BaPt2(0001) slab (P6/mmm, hexagonal) / DFT-PBE / E_surf 0.85 J/m²
threefold F in HfO2, 3.2 nm on 1.22 nm of SiO2 with a dipole of +0.2 V / DFT-PBEsol / equivalent oxide thickness (EOT) 1.94 nm
defect chalcopyrite mercury gallium selenide (I-4, tetragonal) / HSE06+D3 / theoretical electronic band gap 1.96 eV [experiment: band gap 1.95 eV (300 K, unpolarized, optical absorption)]
YWO4Br (C2/m, monoclinic) / DFT-r2SCAN / ε_elec from r2SCAN 3.58
Cu2O with Ca impurities at 10^17.7 cm⁻³, grown at 625 °C under conditions corresponding to 1 on a scale from anion-poor (0) to anion-rich (1) / VASP (PBEsol) / log₁₀ of the valence-band hole concentration in cm⁻³ 20.31
Ag2HgOBr2(100) slab (Cmc2_1, orthorhombic) / band alignment in G0W0 (on r2SCAN's bands) / G₀W₀ ionisation potential (IP) 7.28 eV / one-shot GW electron affinity at the most stable facet 5.39 eV
Ho2RuPt (P4/mmm, tetragonal) / DFT-r2SCAN (remark: 4f moments left out) / magnetization M 0.00 Bohr magnetons per atom
HfFeSb (F-43m, cubic) / DFT-PBE / magnetization M 0.33 Bohr magnetons per atom